DFT results

Crystal & Case & Functional & Remark & Result \\
\hline
uncoated wurtzite-phase ZnO (10-10) & ordered monolayer of the amine C4H11N (R-NH2 → RNH2*, R = butyl), 1-molecule cell, 2.98 molecules/nm² & optB88-vdW on rev-vdW-DF2 geometries & this kind of calculation missed its lab check; such changes were mostly too negative & change in work function on coating (the step in the vacuum level, with no band bending) -2.06 eV \\
Si(111), with one OH on each top Si atom & ordered monolayer of the silanetriol C10H7F17O3Si (O-H* + R-Si(OH)3 → O-Si(OH)2R* + H2O, R = 1H,1H,2H,2H-perfluorodecyl), 2-molecule cell, 3.13 molecules/nm² & rev-vdW-DF2 & this kind of calculation missed its lab check; such changes were mostly too negative; the silanes aren't cross-linked & change in work function on coating (the step in the vacuum level, with no band bending) 0.92 eV \\
bare Ti(0001) surface & ordered monolayer of the phosphonic acid C12H27O3P (R-PO(OH)2 → RPO3H* + ½ H2, R = dodecyl), 2-molecule cell, 3.85 molecules/nm² & r²SCAN+rVV10 on rev-vdW-DF2 geometries & this kind of calculation missed its lab check; r2SCAN+rVV10's magnetism here may be an artefact; such changes were mostly too negative; a packing that reacted further is lower, so the layer may not last; without spin, though the layer may be magnetic & change in work function on coating -2.32 eV \\
bare Cu(100) surface & ordered monolayer of the sulfonic acid C6H6O3S (R-SO3H → RSO3* + ½ H2, R = phenyl), 2-molecule cell, 5.26 molecules/nm² & BEEF-vdW on rev-vdW-DF2 geometries & this kind of calculation missed its lab check; such changes were mostly too negative & change in work function on coating -1.57 eV \\
ZrO₂(-111) (monoclinic, clean surface) & ordered monolayer of the phosphonic acid C7H9O3P (R-PO(OH)2 → RPO3H* + H*, R = benzyl, H* on a surface anion), 1-molecule cell, 2.25 molecules/nm² & r²SCAN+rVV10 on rev-vdW-DF2 geometries & this kind of calculation missed its lab check; such changes were mostly too negative; protons moved, so the layer isn't quite the equation's product & change in work function on coating (the step in the vacuum level, with no band bending) -0.61 eV \\
bare α-Al2O3(0001) & ordered monolayer of the thiol C18H38S (R-SH → RS* + H*, R = octadecyl, H* on a surface anion), 2.56 molecules per nm², 1 per cell & r²SCAN+rVV10 on rev-vdW-DF2 geometries & this kind of calculation missed its lab check; such changes were mostly too negative & change in work function on coating (the step in the vacuum level, with no band bending) 0.92 eV \\
bare Au(111) & ordered monolayer of the alkyne C6H10 (R-C≡CH → RCC* + ½ H2, R = butyl), 5.49 molecules per nm², 2 per cell & optB88-vdW on rev-vdW-DF2 geometries & this kind of calculation missed its lab check; such changes were mostly too negative; noisy by about 0.05 eV; without the herringbone reconstruction & change in work function on coating -2.23 eV \\